Calculations on the (100) surface of ThCr2Si2-type SrCo2Si2 (I4/mmm) (5.8 Å film) with HSE06 yield a work function of 3.56 eV.

Calculations on Sb incorporated on the Se sublattice (Sb_Se) (3-fold site) in paraguanajuatite (Bi2Se3) (1 out of 21) with LDA (remark: doubtful: it includes the strain energy of another functional's geometry) yield a substitution energy of 1.16 eV.

Calculations on Ba2NiF6 (barium nickel fluoride) (No. 164) with r²SCAN yield a largest spin moment on one atom of 1.745 μB. Measurements on Ba2NiF6 (tetragonal, I4/mmm) find an ordered moment of 1.9 μB (for Ni, 4.2 K).

With PBEsol, we obtain for Nb2WMo4 intermetallic (No. 42) a lowest optical phonon at the zone centre (negative if imaginary) of 57.12 cm⁻¹.

Calculations on neutral antisite Hf on the Ca sublattice (Hf_Ca) (site 1 of 2) in Ca2HfZrSb4 (calcium hafnium zirconium antimonide) (No. 10) (simulation box of 32 atoms) with HISS yield a density of states within about 0.4 eV of the Fermi level of 0.217 states/eV per atom.

With HSE06, we obtain for the (0001) surface of Ca3Sn (P63/mmc) (11.1 Å film) (remark: doubtful: it includes the strain energy of another functional's geometry) a surface energy of 0.69 J/m2.

With r²SCAN, we obtain for the (010) face of LaLu2AlO6 (lanthanum lutetium aluminum oxide) (No. 31) (film thickness 11.1 Å) a surface energy of 0.87 J/m2.

Calculations on the (100) surface of CaAl2Te4 (P4/nbm) (4.0 Å film) with PBEsol yield a computed band gap of 2.05 eV.

With r²SCAN, we obtain for Cd incorporated on the Mg sublattice (Cd_Mg) (site 2 of 2) in Mg2Zn3SSe4 (No. 160) (1 out of 8) a substitution energy of 1.48 eV.

With r²SCAN, we obtain for a neutral Cr vacancy (7-fold site) in HfCr3Ge2 (P63/mmc) (36-atom cell, from the pure elements) (remark: doubtful) a formation energy of -0.07 eV.

With r²SCAN, we obtain for Hf2B3 (hafnium boride) (No. 63) a volume of 11.1 Å³/atom.

Calculations on the (111) face of Ti6In2N (titanium indium nitride) (No. 225) (film thickness 4.8 Å) with r²SCAN yield a density of states within about 0.2 eV of the Fermi level of 1.815 states/eV per atom.

Calculations on a film, in (11-20) orientation, of Fe6Co intermetallic (approximately 10 Å thick, {321} in cubic notation, with manganese replacing the outermost iron) with HSE06 yield a net magnetic moment of 2.84 μB/atom.

Calculations on the (100) face of KGeF3 (No. 11) (film thickness 13.5 Å) with r²SCAN+SOC yield an electron affinity of 1.25 eV.

Calculations on As substituting for Cu in Cu2O (Pn-3m) (1 in 16) with r²SCAN yield a lattice constant a of 4.290 Å, a mean distance from the doped site to its 2 nearest neighbours of 2.125 Å and a change in volume per atom of 2.090 %.

With HSE06, we obtain for a neutral missing Cu atom (v_Cu) (site 1 of 2) in InCu3O2 (indium copper oxide) (No. 72) (supercell size: 36 atoms, reference: pure elements) (remark: doubtful: it includes the strain energy of another functional's geometry) a formation energy of 0.31 eV.